We ran rigid-ion Morse (force field) on Al₄TiO₈ in C2/m (remark: without LO-TO splitting) and found that its highest Γ-point phonon frequency is 920 cm-1.
We ran PBEsol on KRbTe in F4̄3m (remark: without LO-TO splitting) and found that its highest Γ-point phonon frequency is 96 cm-1.
When TiIrCoAl in F4̄3m is calculated with r2SCAN (remark: without LO-TO splitting), the highest Γ-point phonon frequency is 329 cm-1.
When SnBr₂ (tin(II) bromide) in C2/m (+1.5% axial strain along [100] at fixed cross-section) is calculated with LDA (remark: without LO-TO splitting), the highest Γ-point phonon frequency is 160 cm-1.
When BaRuCuGe₂ in I4̄m2 is calculated with HSE06 (remark: without LO-TO splitting), the highest Γ-point phonon frequency is 253 cm-1.
When In5P2AsN2 in R3m is calculated with r2SCAN (remark: without LO-TO splitting), the highest Γ-point phonon frequency is 538 cm-1.
When Sr₂Cd₂SiGe in P4mm (at the lattice parameters of Sr₂Mg₂SiGe) is calculated with MACE-MPA-0 (machine-learned potential) (remark: without LO-TO splitting), the highest Γ-point phonon frequency is 204 cm-1.
When Y₂RuMg in P4/mmm is calculated with PBEsol (remark: without LO-TO splitting), the highest Γ-point phonon frequency is 199 cm-1.